Simulation summary

We ran PBE0@PBE on a slab cut parallel to the (10-10) plane of ZnSe (thickness: approx. 10 Å) and found that its ionization potential is 6.78 eV. We ran DFT-PBEsol on the (100) facet of tetragonal LuNi2B2C [I4/mmm, No. 139] (5.1 Å thick layer) and found that its density of states N(E) averaged over approximately E_F ± 0.2 eV is 0.519 states/eV per atom. We ran rVV10 on monoclinic ordered GeS0.5Te0.5 [P21/m, No. 11] and found that its highest zone-center phonon frequency of the computed cell is 264.4 cm⁻¹. We ran DFT-r2SCAN on the neutral C interstitial in monoclinic TiWAl6 [C2/m, No. 12] (cell size N_atoms = 24) and found that its density of states N(E) averaged over approximately E_F ± 0.4 eV is 0.275 states/eV per atom. We ran DFT-PBEsol on monoclinic ordered Mg0.5Zn0.5SiN2 [Pc, No. 7] and found that its average distance from Mg to its 4 nearest neighbors is 2.079 Å and its average distance from Zn to its 4 nearest neighbors is 2.046 Å. When a slab cut parallel to the (001) plane of CeTe (thickness: approx. 12 Å) is calculated with DFT-PBEsol, the length of lattice vector a is 4.407 Å, the mean nearest-neighbour (NN) spacing is 3.087 Å and the thickness t measured between outermost atomic centres is 9.865 Å. We ran DFT (LDA) on the (10-10) surface of Mg2PtSi [P63/mmc] (7.4 Å film) and found that its mean nearest-neighbour (NN) spacing is 2.520 Å, its geometric slab thickness excluding atomic radii is 5.930 Å and its separation of the closest pair of atoms is 2.285 Å. When a neutral vacant Se site in a sheet of PtSSe (relative to the pure elements, supercell of 36 atoms) is calculated with DFT-PBE (remark: doubtful: it includes the strain energy of another functional's geometry), the formation enthalpy is 1.58 eV. When orthorhombic ordered VTa0.5Nb0.5O4 [Immm, No. 71] is calculated with DFT-PBE, the volume per atom is 11.2 A^3/atom. We ran DFT-PBEsol on the (010) surface of FeSb2 [Pnnm] (6.4 Å film) (remark: doubtful) and found that its γ_surf is 1.22 J m-2. We ran DFT-PBE on the (010) facet of monoclinic Be3ZnSTeSe2 [Cm, No. 8] (11.4 Å thick layer) and found that its mean nearest-neighbour (NN) spacing is 2.207 Å, its geometric slab thickness excluding atomic radii is 10.91 Å and its separation of the closest pair of atoms is 2.021 Å. When the (110) surface of NiCuAl2 [P4/mmm] (4.1 Å film) is calculated with DFT-PBEsol, the density of states N(E) averaged over approximately E_F ± 0.2 eV is 0.368 states/eV per atom. When the (110) facet of tetragonal ordered Ta0.5Nb0.5C [P4/mmm, No. 123] (6.7 Å thick layer) is calculated with WC, the work function φ is 3.55 eV. When cubic Nb4AlTe8 [F-43m, No. 216] is calculated with DFT-PBE, the calculated energy band gap is 0.00 eV. We ran DFT-PBEsol on Ga2Al2AsSb3 [Cm] and found that its directionally averaged hole effective mass (harmonic mean) is 0.100 m0, its Hill shear modulus is 32.31 GPa, its Young's modulus (Voigt–Reuss–Hill average) is 81.45 GPa, its VRH Poisson's ratio is 0.260, its estimated Vickers hardness (empirical correlation) is 4.879 GPa and its polycrystalline longitudinal sound velocity is 4.541 km/s. We ran PET-OMAD-S (machine-learned potential) on a Sb-for-As substitution (site 3 of 8) in monoclinic As4P [Cm, No. 8] (1 in every 24 substituted) (remark: doubtful: it includes the strain energy of another functional's geometry) and found that its ΔE_sub is 0.24 eV. When NbW2Mo3 [C2/m] is calculated with MACE-MPA-0 (machine-learned potential), the Hill shear modulus is 118.8 GPa, the Young's modulus (Voigt–Reuss–Hill average) is 316.7 GPa, the VRH Poisson's ratio is 0.333, the polycrystalline longitudinal sound velocity is 6.088 km/s, the polycrystalline shear wave velocity is 3.049 km/s and the Θ_D (elastic) is 402.4 K. We ran DFT-PBE on the (001) facet of tetragonal Nb3Au2 [I4/mmm, No. 139] (22.7 Å thick layer) and found that its density of states N(E) averaged over approximately E_F ± 0.2 eV is 0.765 states/eV per atom. We ran B3LYP on In4Al2P3As3 [Cm] and found that its calculated energy band gap is 1.73 eV. When the (001) facet of monoclinic IrCo [C2/m, No. 12] (17.3 Å thick layer) is calculated with RPBE, the density of states N(E) averaged over approximately E_F ± 0.2 eV is 1.406 states/eV per atom, the spin polarization P close to the Fermi level is -15.90 % and the highest spin magnetic moment among all atomic sites is 1.661 μB. We ran DFT-PBE on the (110) facet of tetragonal Mn2IrAu [P4/mmm, No. 123] (7.9 Å thick layer) (remark: not the ground state) and found that its density of states N(E) averaged over approximately E_F ± 0.2 eV is 0.988 states/eV per atom, its spin polarization P close to the Fermi level is 13.33 % and its highest spin magnetic moment among all atomic sites is 4.189 μB. We ran DFT-PBE on an Al-for-Si substitution in α-SrSi2 (1 in every 16 substituted) (remark: doubtful) and found that its ΔE_sub is 0.10 eV. We ran DFT-PBE on a neutral Nb-on-Ta antisite in TaNbO5 [C2/m] (28-atom cell) and found that its average outward breathing displacement of the defect's nearest neighbours is 0.001 Å and its largest displacement of a host atom is 0.035 Å. When a neutral Fe-on-Hf antisite (13-fold site) in Hf6FeGa2 [P-62m] (27-atom cell) is calculated with DFT (LDA), the density of states N(E) averaged over approximately E_F ± 0.4 eV is 0.998 states/eV per atom, the spin polarization P close to the Fermi level is -3.94 %, the total spin magnetic moment of the cell is 1.559 μB and the highest spin magnetic moment among all atomic sites is 1.998 μB.